| formula | symmetry | case | functional | remark | result |
|---|---|---|---|---|---|
| dimagnesium silicate | Fd-3m | electron transport | r2SCAN with spin–orbit coupling | - | Seebeck coefficient at 600 K (doping 1e+18 per cm³) -467 μV/K; Seebeck coefficient at 600 K (doping 1e+19 per cm³) -272 μV/K; Seebeck coefficient at 600 K (doping 1e+20 per cm³) -106 μV/K |
| Mg6HfS8 | Fm-3m | electrons | HSE06 with spin–orbit coupling | - | Seebeck coefficient at 600 K (doping 1e+18 per cm³) -720 μV/K; Seebeck coefficient at 600 K (doping 1e+19 per cm³) -522 μV/K; Seebeck coefficient at 600 K (doping 1e+20 per cm³) -324 μV/K; Seebeck coefficient at 600 K (doping 1e+21 per cm³) -133 μV/K |
| potassium aluminium molybdate | P-3m1 | electron transport | HSE06 with spin–orbit coupling | The electrons are so heavy that they may hop rather than move in bands, which the calculation assumes | Seebeck coefficient at 600 K (doping 1e+18 per cm³) -847 μV/K; Seebeck coefficient at 600 K (doping 1e+19 per cm³) -649 μV/K; Seebeck coefficient at 600 K (doping 1e+20 per cm³) -450 μV/K; Seebeck coefficient at 600 K (doping 1e+21 per cm³) -250 μV/K |
| HgGaSbTe | R3m | holes | r2SCAN with spin–orbit coupling | The undoped crystal's own electrons and holes change the coefficient by 10 μV/K or more up to 10¹⁸ per cm³ at 300 K, up to 10¹⁹ at 600 K and up to 10²⁰ at 900 K, and the second set's often at heavier doping and lower temperature too. Those values, of which some even have their sign reversed, hang on the gap, and on giving electrons and holes the same relaxation time. r2SCAN can close a real gap. HSE06 gives these bands a gap of 0.01 eV | Seebeck coefficient at 600 K (doping 1e+18 per cm³) -51 μV/K; Seebeck coefficient at 600 K (doping 1e+19 per cm³) 102 μV/K; Seebeck coefficient at 600 K (doping 1e+20 per cm³) 130 μV/K |
| CuYCaTe₃ | P2₁/m | electron transport | HSE06 with spin–orbit coupling | - | Seebeck coefficient at 600 K (doping 1e+18 per cm³) -516 μV/K; Seebeck coefficient at 600 K (doping 1e+19 per cm³) -317 μV/K; Seebeck coefficient at 600 K (doping 1e+20 per cm³) -124 μV/K |
| antiperovskite PbSr₃O | - | electron transport | r2SCAN with spin–orbit coupling | The undoped crystal's own electrons and holes change the coefficient by 10 μV/K or more up to 10¹⁹ per cm³ at 300 K, up to 10²⁰ at 600 K and up to 10²⁰ at 900 K, and the second set's often at heavier doping and lower temperature too. Those values, of which some even have their sign reversed, hang on the gap, and on giving electrons and holes the same relaxation time. r2SCAN usually makes a gap too narrow. HSE06 gives these bands a gap of 0.02 eV | Seebeck coefficient at 600 K (doping 1e+18 per cm³) 23 μV/K; Seebeck coefficient at 600 K (doping 1e+19 per cm³) -39 μV/K; Seebeck coefficient at 600 K (doping 1e+20 per cm³) -114 μV/K; Seebeck coefficient at 600 K (doping 1e+21 per cm³) -46 μV/K |
| Bi₂Ba₅O₂ | C2/m | holes | HSE06 with spin–orbit coupling | - | Seebeck coefficient at 600 K (doping 1e+18 per cm³) 688 μV/K; Seebeck coefficient at 600 K (doping 1e+19 per cm³) 490 μV/K; Seebeck coefficient at 600 K (doping 1e+20 per cm³) 295 μV/K; Seebeck coefficient at 600 K (doping 1e+21 per cm³) 109 μV/K |
| Sb8Se9S3 | P-1 | electrons | HSE06 | - | Seebeck coefficient at 600 K (doping 1e+18 per cm³) -578 μV/K; Seebeck coefficient at 600 K (doping 1e+19 per cm³) -380 μV/K; Seebeck coefficient at 600 K (doping 1e+20 per cm³) -189 μV/K; Seebeck coefficient at 600 K (doping 1e+21 per cm³) -43 μV/K |
| Th₂N₂Te | I4/mmm | holes | HSE06 with spin–orbit coupling | - | Seebeck coefficient at 600 K (doping 1e+18 per cm³) 493 μV/K; Seebeck coefficient at 600 K (doping 1e+19 per cm³) 301 μV/K; Seebeck coefficient at 600 K (doping 1e+20 per cm³) 154 μV/K; Seebeck coefficient at 600 K (doping 1e+21 per cm³) 75 μV/K |
| HfZnF₆ | Fm-3m | electron transport | r2SCAN with spin–orbit coupling | - | Seebeck coefficient at 600 K (doping 1e+18 per cm³) -515 μV/K; Seebeck coefficient at 600 K (doping 1e+19 per cm³) -319 μV/K; Seebeck coefficient at 600 K (doping 1e+20 per cm³) -141 μV/K; Seebeck coefficient at 600 K (doping 1e+21 per cm³) -20 μV/K |
| MgBaSi | Pnma | electron transport | HSE06 with spin–orbit coupling | - | Seebeck coefficient at 600 K (doping 1e+18 per cm³) -30 μV/K; Seebeck coefficient at 600 K (doping 1e+19 per cm³) -309 μV/K; Seebeck coefficient at 600 K (doping 1e+20 per cm³) -174 μV/K; Seebeck coefficient at 600 K (doping 1e+21 per cm³) -69 μV/K |
| half-Heusler PtHoSb | - | holes | HSE06 | - | Seebeck coefficient at 600 K (doping 1e+18 per cm³) 531 μV/K; Seebeck coefficient at 600 K (doping 1e+19 per cm³) 335 μV/K; Seebeck coefficient at 600 K (doping 1e+20 per cm³) 154 μV/K; Seebeck coefficient at 600 K (doping 1e+21 per cm³) 46 μV/K |
| Bi₂Ba₃O₆ | P-1 | holes | r2SCAN with spin–orbit coupling | The holes are so heavy that they may hop rather than move in bands, which the calculation assumes | Seebeck coefficient at 600 K (doping 1e+18 per cm³) 716 μV/K; Seebeck coefficient at 600 K (doping 1e+19 per cm³) 518 μV/K; Seebeck coefficient at 600 K (doping 1e+20 per cm³) 319 μV/K; Seebeck coefficient at 600 K (doping 1e+21 per cm³) 123 μV/K |
| MoSrBa₂O₆ | I4/m | electron transport | r2SCAN with spin–orbit coupling | - | Seebeck coefficient at 600 K (doping 1e+18 per cm³) -672 μV/K; Seebeck coefficient at 600 K (doping 1e+19 per cm³) -474 μV/K; Seebeck coefficient at 600 K (doping 1e+20 per cm³) -281 μV/K; Seebeck coefficient at 600 K (doping 1e+21 per cm³) -118 μV/K |
| CsN₂H₅ | Pnma | electron transport | r2SCAN with spin–orbit coupling | - | Seebeck coefficient at 600 K (doping 1e+18 per cm³) -472 μV/K; Seebeck coefficient at 600 K (doping 1e+19 per cm³) -277 μV/K; Seebeck coefficient at 600 K (doping 1e+20 per cm³) -109 μV/K |
| Sc₂TeSe₂ | Immm | holes | r2SCAN with spin–orbit coupling | The undoped crystal's own electrons and holes change the coefficient by 10 μV/K or more up to 10¹⁸ per cm³ at 900 K, and the second set's often at heavier doping and lower temperature too. Those values hang on the gap, and on giving electrons and holes the same relaxation time. r2SCAN usually makes a gap too narrow. HSE06 gives these bands a gap of 1.16 eV | Seebeck coefficient at 600 K (doping 1e+18 per cm³) 447 μV/K; Seebeck coefficient at 600 K (doping 1e+19 per cm³) 259 μV/K; Seebeck coefficient at 600 K (doping 1e+20 per cm³) 133 μV/K; Seebeck coefficient at 600 K (doping 1e+21 per cm³) 73 μV/K |